Within DFT-r2SCAN, interstitial O2 in a-InGaZnO with In:Ga:Zn = 1:4:1 (remark: a learned potential made the glass; not checked against measurements; it may sooner change its charge at most sites; a lower hop is often missed; one hop doesn't show how mobile it is) is found to have a site-to-site standard deviation of the lowest activation energy for a single O2 hop (sites beside voids, charge 0) of 0.73 eV.

molecular O2 at an interstitial site in a-In2O3 was studied in DD-PBE0 (remark: a learned potential made the glass; not checked against measurements; it may sooner change its charge at most sites; a lower hop is often missed; one hop doesn't show how mobile it is; the sites that gave a value needn't be typical), where its site-to-site standard deviation of the lowest activation energy for a single O2 hop (sites beside voids, charge 0) equals 1.14 eV.

(N2)_i in a-InZnO (In:Zn = 1:3) was studied in HSE06 (relaxed in HSE06) (remark: a learned potential made the glass; not checked against measurements; a lower hop is often missed; one hop doesn't show how mobile it is; the sites that gave a value needn't be typical), where its site-to-site standard deviation of the lowest activation energy for a single N2 hop (sites beside voids, charge 0) equals 0.37 eV.

Within HSE06 (relaxed in HSE06), an interstitial N2 molecule in amorphous InGaZnO4 of low density (5.53 g/cm³) (remark: a learned potential made the glass; not checked against measurements; a lower hop is often missed; one hop doesn't show how mobile it is) is found to have a site-to-site standard deviation of the lowest activation energy for a single N2 hop (sites beside voids, charge 0) of 1.10 eV.

Within HISS, interstitial N2 in a-InGaZnO with In:Ga:Zn = 3:2:1 (remark: a learned potential made the glass; not checked against measurements; a lower hop is often missed; one hop doesn't show how mobile it is) is found to have a site-to-site standard deviation of the lowest activation energy for a single N2 hop (sites beside voids, charge 0) of 0.90 eV.

interstitial O2 in a-InGaZnO with In:Ga:Zn = 1:1:2 was studied in DD-PBE0 (remark: a learned potential made the glass; not checked against measurements; it may sooner change its charge at most sites; a lower hop is often missed; one hop doesn't show how mobile it is; the sites that gave a value needn't be typical), where its site-to-site standard deviation of the lowest activation energy for a single O2 hop (sites beside voids, charge 0) equals 0.48 eV.